Simulation summary

Compound  Case  Method  Remark  Electronic part (gas phase) of the Gibbs activation barrier at 25 °C [kJ mol⁻¹]  Continuum solvation component of the Gibbs free energy barrier at 25 °C [kJ mol⁻¹]  ZPE part of the Gibbs barrier (25 °C) [kJ mol⁻¹]  Thermal enthalpy component of the free energy barrier at 25 °C [kJ mol⁻¹]  −TΔS contribution to ΔG‡ at 25 °C [kJ mol⁻¹]
Si–N bond scission in aqueous Si(OH)3-N(CH3)SiH3, a molecular model of SiCN, by H2O with the aid of H3PO4  3 additional explicit H₂O, etchant at 1 mol L⁻¹, associative reaction path  ωB97M-V/SMD//B3LYP-D4  this method missed its lab check; another of the molecules may react from a side branch more easily; ωB97M-V's Si-N barriers are far below those from measured etch rates  -82.3  37.6  16.4  -3.4  63.3
the aqueous cleavage of the Si-Si bond of SiH3-SiH3 (a cluster model of silicon) by HF  no further explicit waters, etchant at 1 mol/L, direct path with no adduct  ωB97M-V/SMD//B3LYP-D4  this method missed its lab check  174.6  -14.1  -1.4  -2.3  30.0